With LDA on PBEsol geometries, we obtain for randomly distributed substitutional Si on Hf sites in Hf2 Si1 (space group I4/mcm) (6.2 per 100 lattice sites, or 9% of the Hf sites) a DOS at E_F of 0.43 states/(eV atom). Calculations on C atoms randomly occupying interstitial sites in Al2 Cu1 (space group I4/mcm) (2.9 per 100 lattice sites) with r2SCAN on PBEsol geometries yield a DOS at E_F of 0.30 states/(eV atom). Calculations on a substrate-free layer, 0.7 nm thick, parallel to the (10-10) plane of Ru (space group P63/mmc) (6 atomic layers, both faces Ru-terminated and cut 0.78 Å above the next layer) with RPBE on rescaled r2SCAN geometries (remark: functionals differ widely on its moments) yield a DOS at E_F of 1.66 states/(eV atom). Calculations on a substrate-free layer, 0.62 nm thick, parallel to the (111) plane of Cu (space group Fm-3m) (3 atomic layers, with 9 Cl atoms/nm² adsorbed in an ordered layer on the top face) with r2SCAN yield a N(E_F) per atom of the conductor of 0.307 states/(eV atom). With PBEsol on rescaled r2SCAN geometries, we obtain for a substrate-free layer, 3.11 nm thick, parallel to the (111) plane of Ni1 Si2 (space group Fm-3m) (30 atomic layers, both faces Si-terminated and cut 0.78 Å above the next Ni layer) a DOS at E_F of 0.289 states/(eV atom). With PBEsol on rescaled r2SCAN geometries, we obtain for a substrate-free layer, 0.42 nm thick, parallel to the (110) plane of Al1 Ru1 (space group Pm-3m) (2 atomic layers) a DOS at E_F of 0.923 states/(eV atom). With PBEsol, we obtain for a freestanding nanowire (growth direction [110], diameter 0.85 nm) of Al1 Co1 (space group Pm-3m) (20 atoms per repeat, as Al10Co10) a DOS at E_F of 1.01 states/(eV atom). With PBEsol on rescaled r2SCAN geometries, we obtain for a freestanding nanowire (growth direction [111], diameter 1.24 nm) of Ta (space group Im-3m) (19 atoms per repeat) (remark: functionals differ widely on its moments) a DOS at E_F of 1.51 states/(eV atom). Calculations on a free-standing 0.43 nm thick (100) film of Mo3Si (space group Pm-3n) (3 atomic layers, both faces Mo/Si-terminated) with PBEsol on rescaled r2SCAN geometries yield a DOS at E_F of 1.08 states/(eV atom). Calculations on a free-standing 1.84 nm thick (111) film of CoSi2 (space group Fm-3m) (18 atomic layers, both faces Si-terminated and cut 0.77 Å above the next Co layer, with 8.2 O atoms/nm² adsorbed in an ordered layer on the top face) with PBEsol on rescaled r2SCAN geometries yield a N(E_F) per atom of the conductor of 0.442 states/(eV atom). With r2SCAN on PBEsol geometries, we obtain for randomly placed Rh vacancies in RhAl (space group Pm-3m) (2.8 per 100 lattice sites, or 6% of the Rh sites) a DOS at E_F of 0.21 states/(eV atom). With RPBE on rescaled r2SCAN geometries, we obtain for a freestanding nanowire (growth direction [110], diameter 1.24 nm) of P1 Ta1 (space group I41md) (36 atoms per repeat, as Ta18P18) (remark: partly reconstructed from the ideal cut) a DOS at E_F of 0.497 states/(eV atom). With PBEsol on rescaled r2SCAN geometries, we obtain for a substrate-free layer, 0.84 nm thick, parallel to the (10-10) plane of Mo1 P1 (space group P-6m2) (6 atomic layers, unlike faces with the top one P-terminated, with 9.7 N atoms/nm² adsorbed in an ordered layer on the top face) a N(E_F) per atom of the conductor of 0.384 states/(eV atom). With r2SCAN, we obtain for a freestanding nanowire (growth direction [0001], diameter 0.56 nm) of Pd2 Si1 (space group P-62m) (6 atoms per repeat, as Pd4Si2) (remark: partly reconstructed from the ideal cut) a DOS at E_F of 0.512 states/(eV atom). Calculations on a freestanding nanowire (growth direction [10-10], diameter 0.55 nm) of Os (space group P63/mmc) (8 atoms per repeat) with RPBE on rescaled r2SCAN geometries (remark: functionals differ widely on its moments; its moments gain little, and may vanish with more k-points) yield a DOS at E_F of 1.03 states/(eV atom). With RPBE on rescaled r2SCAN geometries, we obtain for a substrate-free layer, 0.84 nm thick, parallel to the (001) plane of Ni1 Si1 (space group Pnma) (12 atomic layers, both faces Si-terminated and cut 0.59 Å above the next Ni layer, with 5.9 Cl atoms/nm² adsorbed in an ordered layer on the top face) a N(E_F) per atom of the conductor of 0.435 states/(eV atom).